1. the gas-phase protolysis SiClI(CH3)2 + HI → SiClI2CH3 + CH4: r²SCAN-D4//ωB97X-D3(BJ) (remark: the same calculation in ωB97M-V missed its lab check on activation energies) activation enthalpy ΔH‡ at 298 K for the singlet pathway from isolated reactants 169.1 kJ/mol
2. diamond (C), Cᵢ, charge -2, Cs symmetry, atom: the defect's C, with 4 C as neighbours: r²SCAN (remark: the structure may be metastable in r2SCAN) on-site force constant along the stiffest axis (all other atoms fixed) 84.2 eV/Å², intermediate principal value of the onsite force-constant tensor Φii (all other atoms clamped) 62.1 eV/Å², lowest eigenvalue of the single-atom Hessian (all other atoms frozen) 39.6 eV/Å²
3. SiO₂(0001) (α-quartz, 9.7 geminal SiOH/nm²), ordered monolayer of the silanetriol C11H27NO3Si (O-H* + R-Si(OH)3 → O-Si(OH)2R* + H2O, R = 11-aminoundecyl), grafting density 3.25 molecules/nm², 2 per simulation cell: optB88-vdW on rev-vdW-DF2 geometries (remark: this kind of calculation missed its lab check; such changes were mostly too negative; the silanes aren't cross-linked) vacuum level shift ΔE_vac on coating, excluding band bending 0.36 eV
4. acidic hydrolysis of Si(SiH₃)₃–Cl (a cluster model for Si after halogen-based etching) at its Si–Cl bond by H₃O⁺ in water, 2 additional explicit H₂O, etchant at 1 mol L⁻¹, associative reaction path: B3LYP-D4/C-PCM (remark: this method missed its lab check; rough, as its top isn't a saddle; probably too high, as the hydronium must stay beside the bond) ΔG at 25 °C from the lower to the upper of the two points defining the ωB97M-V barrier 89.7 kJ/mol
5. elementary step SiH₂Cl₂* → SiH₂Cl* + Cl* on the F-precovered (10.1 per nm²) Si-terminated RhSi(011) surface of MnP type, axes b < a < c, in-plane cell area 1.58 nm²: RPBE//rev-vdW-DF2 (remark: the surface itself rearranges; the layer rearranges into a lower form than its reference; the layer has a lower arrangement that the search missed; counts from the reactant's rearranged layer; the top may be too high, as its layer is in a higher form than the reactant's; may include a further rebuilding of the surface; only an estimate, as no saddle converged; the reactant is unbound in this method, so this means little) ETS − EIS, with the adsorbed reactant as initial state 1.24 eV
6. polar o-Hf₀.₂₅Zr₀.₇₅O₂ with 3.12% of the cations replaced by Mg and 1.56% of the O sites left vacant as compensation, mechanically free, single Zr₂₄Hf₇MgO₆₃ SQS, monodomain, long axis as 1, polarization as 3, sign of P taken from the fluorite reference: GGA-PBEsol (remark: not checked against measurements) second-order elastic constant C11 352 GPa, second-order elastic constant C22 368 GPa, second-order elastic constant C33 368 GPa, second-order elastic constant C23 125 GPa, second-order elastic constant C13 110 GPa, second-order elastic constant C12 140 GPa
7. the reaction (CH3)2NNH2* → CH3N(CH2)NH2* + H* on Mo(110) precovered with 10.7 O per nm², 1.12 nm² cell: rev-vdW-DF2 (remark: this method missed its lab check on clean surfaces' barriers; the layer has a lower arrangement that the search missed; the barrier may be too high, as the path starts above the reactants' lowest state; the layer rearranges into a higher form than its reference, and a lower one may exist; any barrier to entering the layer is left out) apparent activation barrier, referenced to the gas-phase reactant -0.37 eV
8. zircon-type HfSiO₄, F_O–Si_Hf center, defect charge +2, electron spin 1/2, point symmetry ~C1: HSE total spin-up minus spin-down population of the F atoms 0.00 electrons, total spin-up minus spin-down population of the Hf atoms -0.01 electrons, total spin-up minus spin-down population of the O atoms 1.03 electrons, total spin-up minus spin-down population of the Si atoms -0.02 electrons
9. gaseous ZrC10ClH30N3Si2, the monomer of Zr2(hmds)2(NMe2)4Cl2, from the solid, SG C2/c, 2 formula units in the primitive cell: rev-vdW-DF2 molecular dipole moment 2.82 D
10. a-Ga₂O₃, O atom (bonded to 3 Ga; 2.85 Å from the defect) at an O vacancy (charge 0; the missing O was bonded to 3 Ga; nearest metals Ga at 1.6 Å, Ga at 1.8 Å, Ga at 2.1 Å, Ga at 3.1 Å and Ga at 3.3 Å): r²SCAN (remark: not checked against measurements; a learned potential made the glass; with the core hole its sign may differ) O 1s BE shift (initial state only) vs. mean O BE of the defect-free film 0.48 eV, ΔEB(O 1s, initial state) with respect to the same site in the defect-free cell 0.02 eV
11. RhAl (space group #221), stretched along [111], otherwise unconstrained: r²SCAN strain energy at 15% tensile strain 168.2 meV per atom
12. rock salt-type GaN:Mg,Sn (12.5% Mg, 12.5% Sn, relative to all cations), relaxed lattice parameters and positions (zero stress), one Ga₃₆Mg₆Sn₆N₄₈ SQS, no configurational averaging: DFT-LDA (remark: the same calculation in HSE06 missed its lab check) calculated band gap (counting any defect levels) 0.87 eV